Calculated properties

Task: estimate the HSE06 result for a (100)-oriented PdRb₂H₄ surface [I4/mmm, #139] (6.0 Å film).
Answer: slab thickness d between the centres of the outermost atoms 4.790 angstrom and minimum nearest-neighbour distance 1.625 angstrom

Task: estimate the SevenNet-l3i5 (machine-learned potential) result for LaZnAl [Pnma].
Answer: mean atomic volume 23.4 Å^3/atom

Task: estimate the r²SCAN+SOC result for a (112̄0)-oriented Ti₄GeC₂Bi surface [P6̄m2, #187] (4.7 Å film).
Answer: vacuum work function 3.76 eV

Q: What does r2SCAN give for a neutral Se-on-Te antisite (site 4 of 4) in WTaSe₂Te₂ [P3m1, #156] (36-atom cell, from the pure elements) (remark: doubtful: it includes the strain energy of another functional's geometry)?
A: The formation energy is -0.79 eV.